Calculated properties

Ir randomly substituted for Cu in Cu (Fm-3m) (2.9 defects per 100 lattice sites, static lattice, directionally averaged) was studied in PBEsol + Kubo-Greenwood, where its electrical resistivity in the T → 0 limit equals 14.0 uOhm cm and its concentration-normalised residual resistivity of the defects equals 4.9 μΩ cm per % of sites.